DFT results

a Cu5Zn2Ga2(010) slab [C2/m, No. 12] (Cu5Zn2Ga2-terminated, with Cu5Zn2Ga2 beneath) was studied in r2SCAN, where its Δz of surface Ga (positive away from the slab center) equals 0.16 Å and its Δz of surface Zn (positive away from the slab center) equals -0.03 Å.